Computed values

schmitterite (UTeO5) [Pbcm] by r2SCAN+rVV10 (remark: has imaginary modes) => maximum phonon frequency 966 cm^-1, zone-center wavenumber ν_LO of the highest longitudinal mode 966 cm^-1